DFT results

When amorphous As45Te35Se15S5 is calculated with r2SCAN meta-GGA (remark: a learned potential made the glass), the static dielectric constant is 18.0.

We ran r2SCAN meta-GGA on glassy W$_{0.61}$B$_{0.15}$N$_{0.24}$ (remark: a learned potential made the glass) and found that its material density is 15.36 g cm⁻³, its mean number of nearest neighbours is 9.78, its mean bond distance is 2.584 angstrom and its formation energy per atom is 0.0471 eV/atom.

When melt-quenched amorphous Zr$_{0.79}$Ti$_{0.13}$Cu$_{0.08}$ is calculated with r2SCAN meta-GGA (remark: a learned potential made the glass), the material density is 6.406 g cm⁻³, the mean number of nearest neighbours is 12.2, the mean bond distance is 3.126 angstrom and the formation energy per atom is 0.0994 eV/atom.

When glassy Si$_{0.42}$Al$_{0.34}$Mg$_{0.24}$O$_{1.59}$ is calculated with r2SCAN meta-GGA (remark: a learned potential made the glass), the static dielectric constant is 6.60.

We ran r²SCAN+rVV10 on glassy In$_{0.52}$Zn$_{0.25}$Zr$_{0.13}$Sn$_{0.1}$O$_{1.49}$ (remark: a learned potential made the glass) and found that its material density is 6.421 g cm⁻³, its elastic modulus is 115 GPa, its mean coordination of the cations is 5.48, its mean bond distance is 2.118 angstrom and its formation energy per atom is -2.02 eV/atom.

We ran HSE06 hybrid DFT on amorphous Sb19Ge14Se38.9Te28.1 (remark: a learned potential made the glass) and found that its computed electronic band gap ignoring tail states is 1.72 eV.

We ran r2SCAN meta-GGA on glassy In$_{0.47}$Sn$_{0.3}$Ga$_{0.15}$Al$_{0.08}$O$_{1.65}$ (remark: a learned potential made the glass) and found that its static dielectric constant is 14.4.

When glassy In$_{0.72}$Ga$_{0.2}$Al$_{0.08}$O$_{1.5}$ is calculated with r²SCAN+rVV10 (remark: a learned potential made the glass), the material density is 6.279 g cm⁻³, the elastic modulus is 110 GPa, the mean coordination of the cations is 5.28, the mean bond distance is 2.085 angstrom and the formation energy per atom is -1.93 eV/atom.

When glassy silicon zirconium oxynitride (Zr/(Si+Zr) = 0.17, N/(N+O) = 0.81) is calculated with r²SCAN with HSE06's shift (remark: a learned potential made the glass), the computed Tauc optical gap is 3.70 eV and the refractive index at a wavelength of 633 nm is 2.086.

When melt-quenched amorphous Fe$_{0.74}$Co$_{0.16}$Zr$_{0.1}$ is calculated with r2SCAN meta-GGA (remark: a learned potential made the glass), the material density is 7.703 g cm⁻³, the mean number of nearest neighbours is 12.7, the mean bond distance is 2.647 angstrom and the formation energy per atom is 0.0487 eV/atom.

We ran r2SCAN meta-GGA on amorphous Co71B15Nb14 (remark: a learned potential made the glass) and found that its material density is 8.538 g cm⁻³, its mean number of nearest neighbours is 12.1, its mean bond distance is 2.493 angstrom and its formation energy per atom is 0.00737 eV/atom.

We ran r²SCAN with HSE06's shift on glassy Hf$_{0.35}$Al$_{0.34}$Ta$_{0.31}$O$_{1.985}$ (remark: a learned potential made the glass) and found that its computed Tauc optical gap is 4.89 eV and its refractive index at a wavelength of 633 nm is 2.001.

We ran r2SCAN meta-GGA on glassy silicon calcium aluminum oxynitride (Ca/(Si+Ca+Al) = 0.22, Al/(Si+Ca+Al) = 0.21, N/(N+O) = 0.21) (remark: a learned potential made the glass) and found that its static dielectric constant is 8.13.

When glassy Hf$_{0.58}$La$_{0.33}$Y$_{0.09}$O$_{1.79}$ is calculated with r²SCAN+rVV10 (remark: a learned potential made the glass), the material density is 7.906 g cm⁻³, the elastic modulus is 115 GPa, the mean coordination of the cations is 6.53, the mean bond distance is 2.261 angstrom and the formation energy per atom is -3.77 eV/atom.

When glassy silicon strontium barium oxynitride (Sr/(Si+Sr+Ba) = 0.14, Ba/(Si+Sr+Ba) = 0.07, N/(N+O) = 0.77) is calculated with r²SCAN+rVV10 (remark: a learned potential made the glass), the material density is 3.485 g cm⁻³, the elastic modulus is 148 GPa, the mean coordination of the cations is 4.68, the mean bond distance is 2.068 angstrom and the formation energy per atom is -1.58 eV/atom.

When amorphous In61Zn20Sn19 oxide is calculated with r2SCAN meta-GGA (remark: a learned potential made the glass), the static dielectric constant is 15.8.

When glassy aluminum barium oxynitride (Ba/(Al+Ba) = 0.25, N/(N+O) = 0.16) is calculated with r2SCAN meta-GGA (remark: a learned potential made the glass), the static dielectric constant is 10.5.

When amorphous Zn65Zr28Ga7 oxide is calculated with r2SCAN meta-GGA (remark: a learned potential made the glass), the static dielectric constant is 16.8.

When glassy Sn$_{0.41}$Al$_{0.26}$In$_{0.18}$Zn$_{0.15}$O$_{1.63}$ is calculated with r²SCAN+rVV10 (remark: a learned potential made the glass), the material density is 5.776 g cm⁻³, the elastic modulus is 125 GPa, the mean coordination of the cations is 5.25, the mean bond distance is 2.014 angstrom and the formation energy per atom is -2.09 eV/atom.

We ran r²SCAN+rVV10 on glassy aluminum silicon oxynitride (Si/(Al+Si) = 0.35, N/(N+O) = 0.48) (remark: a learned potential made the glass) and found that its material density is 3.054 g cm⁻³, its elastic modulus is 196 GPa, its mean coordination of the cations is 4.24, its mean bond distance is 1.806 angstrom and its formation energy per atom is -2.16 eV/atom.

We ran r2SCAN meta-GGA on amorphous Hf50Y50 oxynitride with 15% N (remark: a learned potential made the glass) and found that its static dielectric constant is 20.0.

When glassy InGaO$_{x}$ (In:Ga = 77:23) is calculated with r²SCAN with HSE06's shift (remark: a learned potential made the glass), the refractive index at a wavelength of 633 nm is 2.109.

We ran r2SCAN meta-GGA on glassy Si$_{0.44}$Te$_{0.56}$ (remark: a learned potential made the glass) and found that its static dielectric constant is 10.8.

When amorphous Al60Sr21Hf19 oxide is calculated with r2SCAN meta-GGA (remark: a learned potential made the glass), the static dielectric constant is 11.0.